Crystal  Symmetry  Case  Functional  Remark  Bulk modulus K [GPa]  experimental value
MgLa₆Si  P4/mmm, No. 123  -  PET-OMAD-S (machine-learned potential)  -  38  -
CdMg₃Te₄  Cm, No. 8  -  PET-OMat-S (machine-learned potential)  -  35  -
HfMoN2F2  P-4m2  -  DFT (PBEsol)  -  235  -
In₂PSb  R3m, No. 160  -  PET-OMat-S (machine-learned potential)  -  43  -
ZnNiBi₂  P3̄m1, No. 164  -  vdW-DF-C09  -  80  -
InGa₂SbAs₂  P3m1, No. 156  -  PET-OMAD-S (machine-learned potential)  -  54  -
ZrSnSi₂O₈  Pm, No. 6  -  MACE-MPA-0 (machine-learned potential)  -  215  -
In₆S₂Se₃Te₄  Cm, No. 8  -  PET-OMat-S+D3(BJ) (machine-learned potential)  -  32  -
Ge3Si7  Imm2  -  PET-OMAD-S (machine-learned potential)  -  81  -
magnesium telluride  Fm3̄m, No. 225  P3221 before optimization  PET-MAD-S 1.6+D3(BJ) (machine-learned potential)  -  47  -
TaNbC2  R-3m  -  DFT (PBEsol)  -  332  -
lead zirconate titanate 50/50  P4mm, No. 99  -  r2SCAN+rVV10  -  123  PbZr0.5Ti0.5O3 (alloy): bulk modulus = 76 GPa (ceramic, sample possibly porous)
Sn2GePb  Pm  -  PET-OMAD-S (machine-learned potential)  -  40  -
otavite (cadmium(II) carbonate)  -  -  DFT (PBE)  -  89  bulk modulus = 97 GPa
Fe₂IrNi₅  I4/mmm, No. 139  -  SevenNet-0 (machine-learned potential)  -  166  -
diamond cubic elemental silicon  -  -  DFT-LDA  -  96  bulk modulus = 98 GPa (isothermal)
La₂AgZnSb₄  P4̄m2, No. 115  -  PET-OMAD-S (machine-learned potential)  -  63  -
GeScBiTe₄  Cmme, No. 67  -  PET-OMat-S (machine-learned potential)  -  44  -
Ca₂H₂ClBr  P4mm, No. 99  -  optB88-vdW  -  39  -
ZnCd3Se4  P-43m  -  PBEsol+D3(BJ)  -  61  -
TlInTi2S6  Pmm2  -  PET-OMat-S (machine-learned potential)  doubtful: it relaxed to a cell whose proportions differ from the given one's by over 8%  12  -
Sr₆CN₂Te  P4/mmm, No. 123  -  SevenNet-0 (machine-learned potential)  -  41  -
CdHgSTe  P3m1  -  Stillinger-Weber (force field)  -  51  -
Hg₄PTe₂Br  Pmm2, No. 25  -  PET-MAD-S 1.6 (machine-learned potential)  -  31  -
SnZnTe2  Cm  -  DFT (PBEsol)  -  46  -
Hg₂Cd₄Se₃Te₃  P3m1, No. 156  -  PET-MAD-S 1.6 (machine-learned potential)  -  42  -
FeMn₂  P3̄m1, No. 164  -  MEAM (force field)  -  148  -
ZrNbCl₆  Fm3̄m, No. 225  -  DFT (PBE)  -  56  -
Li2LaAl  Fm-3m  -  DFT (PBE)  -  40  -
GaAl₂N₃  P3m1, No. 156  -  MACE-MPA-0 (machine-learned potential)  -  183  -
In₂AlPAs₂  P3m1, No. 156  -  PET-OMAD-S (machine-learned potential)  -  61  -
Li₂VNbO₆  R3̄, No. 148  lattice fixed to that of Li₂TaNbO₆  CHGNet 0.3.0 (machine-learned potential)  -  55  -